{"formula": "α-PbO2-type TiO2 with 1 Hf substituted for Ti per 8 formula units", "case": "fully relaxed", "xc": "DFT-PBEsol", "remark": "the same calculation in r2SCAN+rVV10 missed its lab check; these methods wrongly put other TiO2 phases below rutile; the α-PbO2-type cell's phonons weren't tested", "energy difference ΔE relative to the rutile structure [meV per formula unit]": -34.8}
{"formula": "MoSi2 (C11b) (211) twin boundary with P on Mo sites", "case": "site of lowest segregation energy, one solute atom per 0.85 nm²", "xc": "DFT-r2SCAN", "minimum P-Si distance from the solute [Å]": 2.25, "minimum P-Mo distance from the solute [Å]": 2.77, "Bader partial charge of the P impurity atom [e]": -1.18, "Voronoi cell volume of the P solute [Å³]": 15.4}
{"formula": "the second transition state in the aqueous oxidation of the Ge-Sn bond of Ge(OH)3-SnH3 (a cluster model of GeSn) by H2O2", "case": "3 further explicit waters, etchant at 1 mol/L, multistep oxidation; at this point: Sn-O forms, Ge-Sn breaks, O-O breaks and 2 H transfers", "xc": "ωB97M-V/SMD//B3LYP-D4", "remark": "probably too high, as this functional overestimates saddles with a long O-O bond", "Wiberg bond index (WBI) for the Ge-Sn bond to the departing group": 0.58, "intrinsic atomic orbital (IAO) charge on the Ge center [e]": 1.36, "leaving-tin IAO charge [e]": 0.64}
{"formula": "intermediate in the aqueous cleavage of the Ti-N bond of Ti(OOH)(OH)2-NHTi(OH)3 (a cluster model of titanium nitride in peroxide) by HF", "case": "3 further explicit waters, etchant at 1 mol/L, a path on which the metal first binds the new group; at this point: with the bond whole and a new group other than water on the metal", "xc": "ωB97M-V/SMD//B3LYP-D4", "Wiberg bond index (WBI) for the Ti-N bond to the departing group": 0.46, "intrinsic atomic orbital (IAO) charge on the Ti center [e]": 1.51, "leaving-nitrogen IAO charge [e]": -0.94, "Wiberg bond order (WBO) of the new titanium–fluorine bond": 0.71}
{"formula": "the reaction H2* → 2 H* on Mo(321) precovered with 5.4 SiCl per nm²", "case": "1.11 nm² cell", "xc": "optB88-vdW//rev-vdW-DF2", "remark": "the same calculation in rev-vdW-DF2 missed its lab check on clean surfaces' barriers; an adsorbed state may be short-lived; the layer is metastable", "reverse barrier referenced to the products adsorbed separately [eV]": 0.97}
{"formula": "hydrogen-passivated Si(100)-2×1 surface with a single H on every dimer atom", "case": "Br atom (in Br3Hf; bonded to Hf; one of 3 alike) of the adsorbed product of the step Si-H* + HfBr4 → Si-HfBr3* + HBr, coverage = 0.85/nm2", "xc": "PBEsol ΔSCF on r2SCAN+rVV10 geometries", "remark": "not checked against measurements; the product may have lower forms", "Br 3d5/2 core-level shift with respect to Hf-bound Br in gaseous HfBr4 [eV]": -1.55}
{"formula": "(42-63)-twin boundary in WC-prototype TaN", "xc": "DFT-r2SCAN", "remark": "not checked against measurements; a lower structure may exist", "GBE (grain boundary energy) [J/m²]": 3.220, "excess volume normalized by grain boundary area [Å]": 0.53}
{"formula": "the gas-phase reaction SiCpF3 → SiF3 + Cp", "xc": "PBE0-D3(BJ)", "minimum Si-C distance to the leaving ligand in the reactant [Å]": 1.853, "longest Si-C contact to the leaving ligand before dissociation, in the reactant [Å]": 3.522, "Wiberg-Mayer bond order to the leaving group (total)": 0.89, "relaxed force constant of the dissociating bond [N/m]": 293, "Σq_Bader over the atoms of the leaving ligand, reactant state [e]": -0.66, "vertical bond dissociation energy, electronic energy only [kJ mol⁻¹]": 403}
{"formula": "SiO2/4H-SiC(11-20) interface with one nearby C atom replaced by Si", "case": "at a depth of 2.0 Å in the 4H-SiC from interface 2, site bound to 4 Si", "xc": "DFT-r2SCAN", "remark": "one site in one model; one charge is only metastable; the same calculation in HSE06 missed its lab check", "ε(0/-1) − E_VBM, 4H-SiC [eV]": 2.77}
{"formula": "gaseous GaF3(py)", "case": "name: trifluoro(pyridine)gallium", "xc": "ωB97M-V//ωB97X-D3(BJ)", "C 2p AO contribution to the excess-electron MO (optimized anion) [%]": 74, "N 2p AO contribution to the excess-electron MO (optimized anion) [%]": 23, "rms radius of the added electron's orbital at the anion equilibrium geometry [Å]": 2.0}
{"formula": "amorphous phase of InGaZnO4 (3 K/ps quench)", "case": "H atom (neighbours Zn at 1.74 Å (which has 3 O), In at 2.07 Å (4 O), In at 2.09 Å (5 O); nearest O at 2.66 and 2.77 Å) at an O vacancy holding one H (charge +1; as H on metal; the missing O was bonded to 2 In and 1 Zn; nearest metals Zn at 1.8 Å, In at 2.1 Å, In at 2.1 Å, Ga at 3.3 Å and Zn at 3.5 Å)", "xc": "LAK on r2SCAN geometries", "remark": "such values missed their lab check, which had only other elements; a learned potential made the glass; the sign means little, as η is near 1", "²H quadrupole coupling constant C_Q [MHz]": -0.039, "EFG asymmetry parameter η": 0.91}
{"formula": "amorphous InGaZnO_x (In/Ga/Zn molar ratio 1/1/2)", "case": "O atom (bonded to 1 In, 1 Ga and 2 Zn; 3.03 Å from the defect) at interstitial H (charge -1; as H on metal; nearest metals Zn at 1.7 Å, In at 1.9 Å, Zn at 2.7 Å, Ga at 2.9 Å and Zn at 3.4 Å)", "xc": "DFT-r2SCAN", "remark": "such values missed their lab check; a learned potential made the glass; usually not the lowest form at this charge; includes a lasting rearrangement of the glass", "¹⁷O NMR quadrupolar coupling parameter C_Q [MHz]": -3.97, "EFG asymmetry parameter η": 0.45}
{"formula": "amorphous SiBCN with 8% H (modelled as Si28B24N54C8H10)", "case": "reaction B-C + NH3 → B-NH2 + H-C of one molecule with one B-C bond, at one 1.64 Å bond picked for a low transition state and for a low product, with the attacked B bonded to 1 N and 2 C, and the leaving C to 2 B and 2 Si at angles of 91°, 117° and 121° to the bond", "xc": "r2SCAN on r2SCAN+rVV10 geometries", "remark": "barely checked against measurements; the glass is a bond-switching model; this glass's gap and easiest reactions may be those of defects; probably about 0.2 eV too low, to judge by coupled cluster on molecules", "transition state energy E_TS (referenced to the free gas and pristine glass) [eV]": 0.05, "activation energy relative to the molecule's lowest-energy state next to the bond [eV]": 1.08}
{"formula": "beta-Pd3Mg", "case": "orientation-averaged, single crystal, diffuse surface scattering (p = 0)", "xc": "PBEsol + a Boltzmann size-effect model", "remark": "not checked against measurements; its bulk resistivity comes from a calculation that missed its lab check", "square-wire resistivity at 295 K and 5 nm linewidth [micro-ohm cm]": 26.5, "square-wire resistivity at 295 K and 10 nm linewidth [micro-ohm cm]": 18.1, "square-wire resistivity at 295 K and 20 nm linewidth [micro-ohm cm]": 13.6, "square-wire resistivity at 295 K and 50 nm linewidth [micro-ohm cm]": 10.8}
{"formula": "a 3-atom Ti cluster on α-cristobalite SiO2(101) with 4.9 F per nm²", "case": "unreacted with the surface", "xc": "r2SCAN+rVV10", "remark": "this method missed its lab check; rests on an intact structure that is metastable against reacting with the surface; the flat form isn't level", "energy of the heaped or upright form less the flat-lying form [eV]": 0.01}
{"formula": "Kr–Rb pair (neutral atoms, isolated)", "case": "zero of energy at infinitely separated atoms, lowest electronic state obtained", "xc": "scalar-relativistic PBE0", "remark": "not checked against measurements", "E_int at R = 1.3 Å [eV]": 68.55, "E_int at R = 1.4 Å [eV]": 50.09, "E_int at R = 1.5 Å [eV]": 36.99, "E_int at R = 1.6 Å [eV]": 27.16, "E_int at R = 1.8 Å [eV]": 14.68, "E_int at R = 2 Å [eV]": 7.861}